[rev-vdW-DF2] BN adsorbed on Mo(321) (remark: this method missed its lab check): formation energy (gas-phase references: BH₃, NH₃, H₂) = -2.85 eV
[rev-vdW-DF2] cyclo[C(CH₂CH₃)(SiH)CHCHCHCH](ads) on NiSi₂(111), Si-terminated (remark: this method missed its lab check): formation energy (gas-phase references: CH₄, SiH₄, H₂) = 5.89 eV